First-principles data

r²SCAN gives a neutral Br interstitial (Br_{i}) in Sr3AsBr3 (Pm-3m) (28 atoms per supercell) a computed max. energy gap near E_F of 2.209 eV and a computed HOMO-LUMO gap of 0.000 eV.

LDA predicts that In at the Al position (In_{Al}) in wurtzite aluminium nitride (1-in-18 replacement) has a computed max. energy gap near E_F of 3.801 eV and a computed HOMO-LUMO gap of 3.801 eV. Experimentally, undoped AlN (2H, P63mc) has a band gap of 6.2 eV (300 K).

PBEsol predicts that the (010) surface of FeB-type TiSi (Pnma) (5.4 Å film) has a density of states within about 0.2 eV of the Fermi energy of 0.611 states/eV per atom.

RPBE predicts that the α-elemental iron (111) surface (6.4 Å slab) has a density of states within about 0.2 eV of the Fermi energy of 1.151 states/eV per atom, a spin polarization ratio near the Fermi energy of 15.24 % and a largest local spin magnetic moment μ_spin of 2.788 μB.

PBE gives the zirconium disilicide (110) surface (Fddd) (4.4 Å slab) an average nearest-neighbor distance ⟨d_NN⟩ of 2.500 Å, a geometric slab thickness excluding atomic radii of 2.930 Å and a min. internuclear distance of 2.408 Å.

MACE-MPA-0 (machine-learned potential) predicts that MgZnV2F10 (C2) has a maximum zone-centre phonon frequency ω_max of the modelled cell of 588.9 cm⁻¹ and an E_mix (ref. MgVF5 and ZnVF5, both C2/c) of -0.223 meV per atom.

r²SCAN gives the (001) surface of geversite (platinum diantimonide) (13.1 Å slab) an ionization potential (IP) of 4.80 eV.

PBE+D3(BJ) gives Cl at the Se position (Cl_{Se}) in ZrSeTe (P-3m1) (1-in-8 replacement) a length of lattice vector a of 3.802 Å, a c of 12.66 Å, a ⟨d⟩ from the doped site to its 3 NNs of 2.688 Å and a volume change per atom of -0.300 %.

r²SCAN gives the Sc5InN6 (100) surface (C2/m) (9.6 Å slab) an electron affinity of 2.62 eV.

PET-OMAD-S (machine-learned potential) gives TaNbN2 (C2) a formation enthalpy of -1.29 eV per atom.

PBEsol predicts that the iron monoantimonide (10-10) surface (P6_3/mmc) (10.3 Å slab) has a work function φ of 4.63 eV.

PBEsol+D3 gives Ga3PAsSb (P3m1) a density of states within about 0.2 eV of the Fermi energy of 0.028 states/eV per atom.